First-principles data

When a Ga atom (with a share of the trapped electrons; neighbours O at 1.92, 2.01 and 2.09 Å; nearest metal Zn at 2.44 Å; 1.55 Å from the defect) at an O vacancy (charge 0; the missing O was bonded to 2 Ga and 1 Zn; nearest metals Zn at 1.5 Å, Ga at 1.5 Å, Ga at 2.6 Å, In at 3.3 Å and In at 3.8 Å) in amorphous InGaZnO4 of low density (5.24 g/cm³) is calculated with r2SCAN (remark: a learned potential made the glass; includes a lasting rearrangement of the glass), the sphere-projected s population difference for the same atom (defective minus defect-free) is 0.24.

When an In atom (with a share of the trapped electrons; neighbours O at 2.09, 2.16, 2.26 and 2.30 Å; nearest metal Ga at 2.59 Å; 3.62 Å from the defect) at an O vacancy holding one H (charge -1; as H on metal; the missing O was bonded to 2 Ga and 1 Zn; nearest metals Zn at 1.7 Å, Ga at 1.8 Å, Ga at 2.6 Å, Zn at 2.9 Å and In at 3.2 Å) in non-crystalline In–Ga–Zn oxide with [In]:[Ga]:[Zn] = 2:1:2 is calculated with r2SCAN (remark: a learned potential made the glass; it may ionize in a larger cell; metals trap two of the electrons, and in HSE06 such forms are almost never as stable as charge +1; includes a lasting rearrangement of the glass), the sphere-projected s population difference for the same atom (defective minus defect-free) is 0.15.